Calculated properties

r2SCAN+rVV10 predicts that the (101) face of LiSrAgSiS₄ [I-4, no. 82] has a surface energy σ of 0.70 J m⁻². r²SCAN predicts that the (053) face of Cr₅C₄N [Amm2, no. 38] (no spin) has a surface energy σ of 3.77 J m⁻². r2SCAN+rVV10 predicts that the (011) surface of Cs2SnTe4 [Pnma] has a surface energy σ of 0.31 J m⁻². r²SCAN predicts that the (11-20) face of VW₄ [R-3m, no. 166] has a surface energy σ of 3.46 J m⁻². r²SCAN gives the (110) face of Ac₂O₃ (actinium oxide) [Pnma, no. 62] (remark: perhaps lowered by a distortion) a surface energy σ of 0.88 J m⁻². r²SCAN predicts that the (113) face of Dy₃Er₃Pb₂B₂ [Amm2, no. 38] has a surface energy σ of 1.03 J m⁻². r²SCAN gives the (11-1) face of Cr₂N (dichromium nitride) [P2₁/c, no. 14] a surface energy σ of 1.64 J m⁻². r²SCAN predicts that the (22-1) face of PtZn₄ [Cm, no. 8] has a surface energy σ of 1.20 J m⁻². r²SCAN predicts that the (221) face of beta1-trinickel silicide (no spin) has a surface energy σ of 2.42 J m⁻². r²SCAN predicts that the (221) face of L12 lanthanum tristannide has a surface energy σ of 0.59 J m⁻². r²SCAN gives the (0001) face of Pt₃Ga₂ [R-3m, no. 166] a surface energy σ of 0.95 J m⁻². GGA-PBEsol gives the (103) face of BaCu₃AuTe₂ [P4/nmm, no. 129] a surface energy σ of 0.50 J m⁻². r²SCAN gives the (111) face of Hg₂GaSCl₂ [C2/m, no. 12] a surface energy σ of 0.05 J m⁻². r²SCAN predicts that the (110) face of CuAl2-type iron distannide has a surface energy σ of 0.78 J m⁻². r2SCAN+rVV10 gives the (11-26) face of Bi₂SF₄ [R-3m, no. 166] a surface energy σ of 0.65 J m⁻². r²SCAN predicts that the (100) face of Hf₄C₃N [Pm-3m, no. 221] has a surface energy σ of 1.79 J m⁻².